{"compound": "ordered In0.75Ga0.25Se", "space_group": "P3m1", "method": "r²SCAN+D3(BJ)", "remark": "without LO-TO splitting", "ω_max(Γ) [1/cm]": 267}
{"compound": "O5TiY2", "space_group": "Cmcm", "method": "GGA-PBE", "lattice constant a [Å]": 4.072, "unit cell dimension b [Å]": 11.06, "c-axis length [Å]": 10.51, "density [g/cm³]": 4.293, "nearest-neighbor distance averaged over all atoms [Å]": 2.041}
{"compound": "NbC (niobium monocarbide)", "space_group": "P63mc", "system": "at 10 GPa", "method": "GGA-PBE", "density [g/cm³]": 7.173, "nearest-neighbor distance averaged over all atoms [Å]": 2.097, "minimum pair distance r_min around Nb sites [Å]": 2.091, "measured": "NbC (face-centred cubic, Fm-3m) at ambient pressure: density = 7.85 g/cm³ (theoretical density)"}
{"compound": "FeMnNi3Pt3", "space_group": "P-4m2", "method": "vdW-DF2", "ΔHf [eV per atom]": -0.24}
{"compound": "safflorite (cobalt diarsenide)", "space_group": "Pnnm", "system": "ε_[100] = +2%, uniaxial", "method": "GGA-PBEsol", "density of states within about 0.2 eV of the Fermi energy [states/eV per atom]": 0.362}
{"compound": "Ge3Sn", "space_group": "P-4m2", "method": "GGA-PBE", "ΔHf [eV per atom]": 0.04}
{"compound": "Ag3Ni", "space_group": "Pm-3m", "method": "WC", "average band velocity magnitude at EF [10⁵ m/s]": 5.119}
{"compound": "AsGe2Sn", "space_group": "Pmm2", "method": "MACE-MPA-0 (machine-learned potential)", "V/N [Å³/atom]": 21.7}